Computed values

Within r²SCAN+rVV10//rev-vdW-DF2, the reaction ZrCp2Cl2* → Zr(cyclo[CCHCHCHCH])CpCl2* + H* on Si-terminated ZrSi2(021) (axes c < a < b) (remark: this method puts whole depositions too far uphill) is found to have a ΔE_r (each adsorbed species calculated separately) of -1.09 eV.
the gas-phase proton-transfer reaction GeH4 + (CH3)2NNH2 → GeH3NHN(CH3)2 + H2 was studied in transition-state theory with Eckart tunneling on ωB97M-V//ωB97X-D3(BJ) (remark: this method missed its lab check on rates), where its log10 of the high-pressure-limit rate constant (cm³ molecule⁻¹ s⁻¹) at 100 °C equals -41.5, its log10 of the high-pressure-limit rate constant (cm³ molecule⁻¹ s⁻¹) at 200 °C equals -35.7, its log10 of the high-pressure-limit rate constant (cm³ molecule⁻¹ s⁻¹) at 300 °C equals -31.8 and its log10 of the high-pressure-limit rate constant (cm³ molecule⁻¹ s⁻¹) at 400 °C equals -29.0.
Within ωB97X-D3(BJ), the gas-phase proton-transfer reaction SiFI3 + HI → SiI4 + HF is found to have a molar activation entropy from infinitely separated reactants along the singlet reaction path at 1 bar and 298 K of -141.3 J/(mol K) and a ΔE_ZPE (singlet TS minus separated reactants) of 4.0 kJ/mol.
An S atom (bonded to 3 O and C) of intact adsorbed MeSO3H on hydroxylated m-ZrO2(-111) at a bridging OH coverage of 4.5 nm⁻² (surface coverage 0.75 nm⁻²) was studied in r²SCAN+rVV10 (remark: at best metastable, as a reacted form is lower; a bond of the surface opens), where its shortest S–O bond length equals 1.43 Å, its longest S–O bond length equals 1.54 Å, its bond distance R(S–C) equals 1.75 Å and its z − z(top heavy atom of the adsorbate-free surface) equals 2.1 Å.